Calculations on the elementary step BHOC(CF3)(CHC(CF3)(O))* → BH* + hfac* over Rh(111) (hfac: hexafluoroacetylacetonate) with optB88-vdW//rev-vdW-DF2 (remark: the same calculation in rev-vdW-DF2 missed its lab check) yield an activation barrier from the adsorbed reactant of 1.29 eV.
Calculations on a Ga atom (with a share of the trapped electrons; neighbours O at 1.86, 1.92 and 1.95 Å; nearest metal Zn at 2.41 Å; 3.28 Å from the defect) at interstitial H (charge -1; as a hydroxyl; nearest metals Zn at 2.3 Å, Zn at 2.3 Å, Ga at 2.5 Å, Ga at 2.8 Å and In at 3.0 Å) in non-crystalline In–Ga–Zn oxide with [In]:[Ga]:[Zn] = 1:1:2 with r²SCAN (remark: such values missed their lab check; a learned potential made the glass; metals trap two of the electrons, and in HSE06 such forms are almost never as stable as charge +1) yield a quadrupole coupling C_Q of ⁷¹Ga of -22.2 MHz and a field-gradient asymmetry η of 0.41.
Calculations on tricarbonyl(1,3-cyclohexadiene)ruthenium adsorbed on Si(100)-(2×1), with one Cl on each dimer atom (not dissociated, surface concentration 0.85E14 cm-2) with RPBE-D3//r2SCAN+rVV10 (remark: not checked against measurements) yield an adsorption energy (negative if bound) of -0.43 eV.
With HISS + transition-state theory with a kT/h prefactor, we obtain for an O vacancy near the interface of amorphous Al2O3 on amorphous InGaZn4O7 (6.7 Å into the amorphous InGaZn4O7 from interface 2, total charge +1, reaction: H in the O vacancy → the vacancy + H on a nearby anion) (remark: one path at one site in one model; not checked against measurements) a log10 of the zero-point-corrected forward rate per second (at 125 °C) of -8.5 and a log10 of the zero-point-corrected forward rate per second (at 400 °C) of 0.5.
Calculations on gaseous RhOBr⁻ (quartet, anion of: bromooxorhodium) with ωB97X-D3(BJ) yield a zero-point energy of 0.079 eV.
With harmonic transition-state theory on r2SCAN+rVV10//rev-vdW-DF2, we obtain for the bond-breaking step that turns adsorbed AlClI2 into adsorbed AlI2 plus chlorine adatom on Al/Sc-terminated Al3Sc(111) (remark: the same calculation in rev-vdW-DF2 missed its lab check on barriers) a log10 of the forward rate constant in s⁻¹ (200 °C) of 9.4, a log10 of the forward rate constant in s⁻¹ (300 °C) of 10.0, a log10 of the forward rate constant in s⁻¹ (400 °C) of 10.4, a log10 of the backward rate constant in s⁻¹ (300 °C, per site at unit coverages) of 9.9 and a log10 of the reaction probability per collision from the gas (300 °C) of 0.0.
With transition-state theory on r2SCAN+rVV10, we obtain for the reaction O-H* + HfI4 → O-HfI3* + HI at a full inhibitor layer of butylphosphonic acid (bound by BuPO3H2 + OH* → PC4H10O3* + H2O; 3.3 per nm²), less one molecule per cell, on amorphous HfO2 with 6.7 OH per nm² (1.19 nm² cell, gas at 10 Pa) (remark: not checked against measurements; from a constrained structure, not a true saddle; one patch of a glass that a learned potential made; the products lie above the transition state; with estimated vibrations) a log10 of the net rate per site in s⁻¹, ignoring competing reactions (150 °C) of 0.4, a log10 of the net rate per site in s⁻¹, ignoring competing reactions (250 °C) of 2.8 and a log10 of the net rate per site in s⁻¹, ignoring competing reactions (350 °C) of 2.6.
Calculations on an O atom (bonded to C and Ga) of gaseous isopropoxodimethylgallium (GaMe2(OiPr)) (single molecule in vacuum) with RPBE ΔSCF on r2SCAN+rVV10 geometries (remark: its lab check passed, but lacked some of these elements) yield a core-level O 1s binding energy (from the vacuum level, calibrated to one measured line) of 536.37 eV and a core-level O 1s binding-energy shift (relative to O bonded to 2 H in gaseous H2O) of -3.53 eV.